{"formula": "Lu3Ir3H", "sg": "Pmmm, #47", "xc": "r2SCAN+rVV10", "density [g/cm³]": 16.16, "cohesive energy [eV/atom]": 6.45, "states at Fermi level [per eV per atom]": 0.222}
{"formula": "Li3Al2", "sg": "P6_3/mmc, #194", "xc": "r2SCAN+rVV10", "volume [Å³ per atom]": 18.2}
{"formula": "SrSn3Se4", "sg": "R3m, #160", "xc": "r2SCAN+rVV10", "density [g/cm³]": 5.54, "energy above competing phases [meV/atom]": 32, "cohesive energy [eV/atom]": 3.82}
{"formula": "SrCaSn", "sg": "Pnma, #62", "xc": "DFT (r2SCAN)", "energy of formation [eV per atom]": -0.81}
{"formula": "garnet-type Ca3Lu2Ge3O12", "case": "temperature: 300", "xc": "Boltzmann equation in PET-MAD, on a structure that the potential relaxed and DFT didn't", "share of the lattice thermal conductivity that is tunnelling between modes at 300 K by the Boltzmann equation in a learned potential [%]": 22, "share of the heat-carrying phonons' scattering that is by four-phonon collisions at 300 K by the Boltzmann equation in a learned potential [%]": 3, "free path beyond which half of the heat is carried at 300 K by the Boltzmann equation in a learned potential [nm]": 31.1, "lattice thermal conductivity along a at 300 K by the Boltzmann equation in a learned potential [W/(m K)]": 3.04, "lattice thermal conductivity along b at 300 K by the Boltzmann equation in a learned potential [W/(m K)]": 3.04, "lattice thermal conductivity along c at 300 K by the Boltzmann equation in a learned potential [W/(m K)]": 3.04}
{"formula": "Na5LiB2P4", "sg": "P2_1, #4", "xc": "hybrid DFT (HSE06)", "calculated least direct gap [eV]": 2.65}
{"formula": "CsPO2Se", "sg": "P-1, #2", "xc": "r2SCAN+rVV10", "density [g/cm³]": 3.82, "energy above competing phases [meV/atom]": 37, "cohesive energy [eV/atom]": 4.40}
{"formula": "PtHf2Se4S2", "sg": "P-3m1", "xc": "r2SCAN+D4", "net moment [μB per atom]": 0.00}
{"formula": "KAgTe", "sg": "P4/nmm, #129", "xc": "r2SCAN+rVV10", "net moment [μB per atom]": 0.00}
{"formula": "K2PtBr4", "sg": "P4/mmm, #123", "xc": "hybrid DFT (HSE06)", "calculated least direct gap [eV]": 2.79}
{"formula": "LaRh6Be4", "sg": "P-6m2, #187", "xc": "DFT (r2SCAN)", "energy of formation [eV per atom]": -0.44}
{"formula": "GeIr2Se2S", "sg": "P2_1, #4", "xc": "r2SCAN+rVV10", "density [g/cm³]": 10.49, "energy above competing phases [meV/atom]": -15, "cohesive energy [eV/atom]": 5.13}